Crystal & Space group & Case & Method & Theoretical band gap [eV] & experiment \\
\hline
CdIn2Se4 & P-42m & - & LDA & 0.84 & band gap = 1.51 eV (α, indirect, absorption edge) \\
ordered Sn0.5Ge0.5Se0.75S1.25 & - & freestanding sheet & SCAN & 0.78 & - \\